According to HSE06, fluorine substituting for oxygen in amorphous InGaZnO4 (at an O site originally bonded to Ga at 1.89 Å, Ga at 1.89 Å, In at 2.20 Å) (remark: a learned potential made the glass; not checked against measurements; one site in one model) has a reaction energy for filling the oxygen vacancy with ½F2 (charge state 0 → +1, Fermi level at the CBM, negative if favorable) of -4.67 eV and a reaction energy for filling the oxygen vacancy with ½F2 (charge state +2 → +1, Fermi level at the CBM, negative if favorable) of -3.86 eV.